Calculated properties

Compound, Symmetry, System, Method, Remark, Isotropic hyperfine coupling constant of ⁶⁷Zn [MHz], Axial component (A∥ − A_iso)/2 of the ⁶⁷Zn hyperfine tensor [MHz]
B4 ZnO, -, "missing Zn atom, charge +1, spin 3/2, about C3v symmetry, nucleus: Zn with 4 O at 1.96 to 1.98 Å, 4.84 Å from the atom with the most spin, mean of 6 alike", PBEsol on HSE06 geometries, the isotropic part lacks core polarization, -1.34, 0.11
InGaZnO4, P2/m, "Si on Ga's site next to Zn on Ga's site, Ga and Zn ordered in rows, charge +1, spin 1/2, about C1 symmetry, nucleus: Zn with 5 O at 1.95 to 2.17 Å, part of the defect, 2.15 Å from the atom with the most spin", PBEsol on HSE06 geometries, the isotropic part lacks core polarization, -9.35, 1.40